Computed values

HSE06 on r²SCAN geometries gives an O atom (bonded to 3 Ga; 2.81 Å from the defect) at an O vacancy with one H 3.9 Å away (charge +1; as H on metal; the missing O was bonded to 3 Ga; the metals nearest to the vacant site are Ga at 1.8 Å, Ga at 2.1 Å, Ga at 2.4 Å, Ga at 2.9 Å and Ga at 3.2 Å) in amorphous oxide of Ga and Zn in the atomic ratio 5:1 (remark: such values missed their lab check; a learned potential made the glass) a quadrupole coupling C_Q of ¹⁷O of 6.29 MHz.
r²SCAN+rVV10 predicts that a C atom (bonded to H and 2 C, and to Si of the surface; one of 2 alike) of intact adsorbed CoCp(CO)2 on bare, unpassivated NiSi(010) (space group No. 62, Pnma setting, b shortest) (adsorbate coverage of 0.89 per nm²) (remark: the thin slab distorts; the surface is metastable, as it has a lower form; partly dissociated, with a bond stretched by over 18%) has a bond length C-H of 1.10 Å, a shortest bond length C-C of 1.55 Å, a longest bond length C-C of 1.58 Å, a bond length C-Si (to the surface) of 1.91 Å and a height above the adsorbate-free surface's top heavy atom of 1.7 Å.
binary-encounter-Bethe (BEB) theory on G0W0 levels//ωB97X-D3(BJ) predicts that gaseous In(C5Me5)Me2 (name: dimethyl(pentamethylcyclopentadienyl)indium) (remark: this method missed its lab check) has a peak total electron-impact ionization cross section of 39.4 Å².
DFT-LDA gives anatase TiO₂ co-doped with 3 V and 1 Li on Ti sites per 16 formula units (most stable configuration found, fully relaxed cell, P1 symmetry, ideal anatase axes with a ≤ b) (remark: not checked against measurements; the cell is polar, so this may be a frozen ferroelectric's response; includes local shifts around the defects) an ionic polarization from formal charges of 8.1 μC/cm².
a mean-field microkinetic model on RPBE//rev-vdW-DF2 (worse than guessing on published processes) predicts that thermal ALD of TiSi2 on Si/Ti-terminated C54-TiSi2(131) (axes a < b < c) from Ti(CH3)2Cp2, then SiH3CH3 (doses: 10 Pa for 2 s then 100 Pa for 10 s, with 5 s purges) (remark: this model missed its lab check; the model has no sink for the precursor's carbon, so any that stays limits growth; saturation is unsure, as dense layers rebuild the surface; no growth of TiSi2, with solid SiC favoured; that may be false, as this functional puts deposition too far uphill) has a net Si growth per cycle (300 °C) of 0.00 atoms/nm², a net Ti growth per cycle (300 °C) of 0.00 atoms/nm², a net Si growth per cycle (400 °C) of 0.00 atoms/nm² and a net Ti growth per cycle (400 °C) of 0.00 atoms/nm².
r2SCAN meta-GGA gives a Sc_Si center in hafnon (HfSiO₄) (remark: this charge state isn't settled) a Bader charge of the Sc atom (defect charge +3) of 2.02 e, a Bader charge of the Sc atom (defect charge +2) of 2.04 e and a Bader charge of the Sc atom (defect charge -1) of 2.00 e.
HSE06 on r²SCAN geometries gives an In atom (bonded to 6 O; 3.59 Å from the defect) at interstitial H (charge -1; as H on metal; nearest metals Zn at 1.6 Å, In at 1.9 Å, Zn at 2.4 Å, Zn at 3.1 Å and Zn at 3.4 Å) in amorphous In-Zn oxide (In:Zn = 1:3) (remark: such values missed their lab check, which had only other elements; a learned potential made the glass; usually not the lowest form at this charge) a quadrupole coupling C_Q of ¹¹⁵In of 83 MHz.
RPBE//rev-vdW-DF2 gives the reaction chd* → cyclo[CH2CHCHCHCHCH]* + H* on Mo(110) precovered with 2.3 (Cp) per nm² (1.75 nm² cell, chd: 1,3-cyclohexadiene) (remark: the reactant is unbound in this method, so this means little) an activation barrier from the adsorbed reactant of 0.23 eV.